Calculated properties

TeO2 with an amorphous structure, reaction Te-O + HF → Te-F + H-O of one molecule with one Te-O bond, at one 1.84 Å bond picked for a low transition state and for a low product, with the attacked Te bonded to 3 O, and the leaving O to 1 Te, before the molecule comes
functional: r2SCAN+rVV10
remark: a learned potential made the glass
QTAIM charge of the attacked Te center: 2.31 e
partial charge (Bader) on the leaving O: -1.15 e